DFT results

Task: estimate the HSE06-D3(BJ)//r²SCAN+rVV10 result for the reaction N-H* + MgCp2 → N-Mg(C5H5)* + CpH (first ligand exchange) on AlN(10-10) with full NH2 coverage of the surface Al sites and full H coverage of the surface N sites (one per site) (cell cross-section 0.93 nm² parallel to the surface) (remark: r2SCAN+rVV10 missed its lab check on barriers; a higher saddle may lie on the way).
Answer: Ea (relative to the adsorbed state) 1.07 eV, apparent barrier referenced to separated reactants -0.26 eV, reverse activation barrier measured from the adsorbed final state 0.19 eV and overall energy barrier including desorption (largest rise from any state to a later one) 1.36 eV

Q: What does r²SCAN+rVV10 give for the reaction O-H* + Hf(OiPr)4 → O-Hf(OiPr)3* + iPrOH (Hf(OiPr)4 = tetraisopropoxohafnium) at a full inhibitor layer of bis(dimethylamino)dimethylsilane (bound by SiMe2(NMe2)2 + H* → SiC4H12N* + C2H7N; 2.1 per nm²), less one molecule per cell, on a-SiO2 slab with 4.1 surface OH per nm² (cell footprint 1.45 nm²) (remark: not checked against measurements; an unconfirmed saddle; crowded by its periodic images; one patch of a glass that a learned potential made; the reference layer relaxed to a lower form; the slab has a lower form)?
A: The activation energy Ea referenced to the adsorbed state is 0.15 eV.

Task: estimate the ωB97M-V//r²SCAN+rVV10 result for the reaction GeCl4 → GeCl3* + Cl* (opening one of the surface's Si-Si bonds) on Si(100)-2×1:H, with a single H on every dimer atom (cell footprint 1.18 nm²) (remark: r2SCAN+rVV10 missed its lab check on barriers; from a constrained structure, not a true saddle).
Answer: activation energy Ea referenced to the adsorbed state 1.81 eV and transition-state energy referenced to the reactants at infinite separation 1.37 eV

Q: What does ωB97M-V//r²SCAN+rVV10 give for the reaction RuCpEt(CO)2 → Ru(C5H5)Et(CO)* + CO (RuCpEt(CO)2 = dicarbonyl(cyclopentadienyl)(ethyl)ruthenium) on NH2/NH-terminated amorphous Si3N4 (4.3 NH2/nm², 4.3 NH/nm²) (cell footprint 1.16 nm²) (remark: r2SCAN+rVV10 missed its lab check on barriers; an approximate top, which may be no true saddle; its edge-sharing tetrahedra may be unusually reactive; one patch of a glass that a learned potential made; the slab has a lower form)?
A: The activation energy Ea referenced to the adsorbed state is 2.03 eV and the transition-state energy referenced to the reactants at infinite separation is 1.16 eV.